First-principles data

We ran PBEsol on InAl6N7 [R3m] (+1% uniaxial strain along [0001]) and found that its calculated bandgap is 1.26 eV. When V4InAlC2 [P-6m2] is calculated with HSE06, the V/N is 12.3 Å^3/atom. As measured, TiAl3 (DO22, I4/mmm) has a formation enthalpy of -146.4 kJ/mol (298 K). When TiAl3 [P63/mmc] is calculated with vdW-DF3-opt2, the enthalpy of formation is -0.32 eV per atom. When ordered Hf₀.₅Ti₁.₅NbN₃ [P312] is calculated with LDA, the enthalpy of formation is -1.65 eV per atom. When ordered ScIn₀.₇₅Ga₀.₂₅O₃ [P-1] is calculated with r2SCAN, the volumetric mass density is 5.697 g/cc, the average nearest-neighbor distance ⟨dNN⟩ is 2.028 Å, the a is 5.180 Å, the b is 5.478 Å, the lattice parameter c is 8.076 Å and the average In-site bond length (6 nearest neighbors) is 2.159 Å. When ZnCo₃Ge₂ [P6/mmm] is calculated with r2SCAN, the net magnetic moment μ is 0.37 Bohr magnetons per atom. We ran HSE06 on RbOsF6 [R-3m] (on the lattice of CsOsF6) (remark: without LO-TO splitting) and found that its top zone-centre optical mode is 688 cm⁻¹. When stannite-type copper cadmium tin selenide is calculated with BLYP, the enthalpy of formation is -0.39 eV per atom. We ran r2SCAN on Zn2Cd2STe3 [C2] and found that its static k value is 10.7. When Hf₆N₂O [P-31m] (external pressure of 2.5 GPa) is calculated with MACE-MPA-0 (machine-learned potential) (remark: without LO-TO splitting), the top zone-centre optical mode is 484 cm⁻¹. We ran GW (G0W0 from PBE) on Sr₂CaSe₃ [P-3m1] and found that its calculated bandgap is 3.58 eV. When CaMg2Pt3 [P4/mmm] (on the lattice of CaMg2Au3) is calculated with HSE06, the lowest zone-center optical phonon frequency (negative if imaginary) is 49.83 cm⁻¹.